DFT results

* freestanding (111)-oriented Hf0.5Zr0.5O2 thin film 5 cation layers thick, cut from the ferroelectric orthorhombic Pca2_1 phase, slab with 4 additional O per side in a 45 Å² cell forming surface peroxide, c as the polar axis, Hf planes alternating with Zr planes: r2SCAN+rVV10 (remark: not checked against measurements; includes the effect of the field from its faces' net charge) excess normal force per unit width per face along the 7.14 Å cell edge (positive in tension) -2.46 N/m, half the slab's total excess 2D stress perpendicular to the 7.14 Å lattice vector (tensile positive) -1.00 N/m, absolute in-plane excess shear stress per surface parallel to the 7.14 Å cell edge 0.96 N/m